Simulation summary

hexagonal GaInO$_3$
functional: G₀W₀@r²SCAN
onset of fast impact ionization (II) by conduction electrons in one-shot GW: 11.72 eV
one-shot GW band gap adopted for the impact-ionization rate calculation: 3.72 eV
hole energy at the onset of rapid impact ionization from G₀W₀: 11.6 eV
G0W0 electron lifetime at 15 eV above the CBM: 3.59 fs
experimental value: GaInO3 (β-Ga2O3 type, C2/m): band gap = 3.3 eV (approximate)

Ti6Ga2H [Fm-3m]
functional: r²SCAN
volumetric mass density: 5.46 g cm⁻³
energy relative to the most stable decomposition products: -2 meV atom⁻¹
cohesive energy per atom: 4.41 eV atom⁻¹
DOS(E$_F$): 0.53 per eV per atom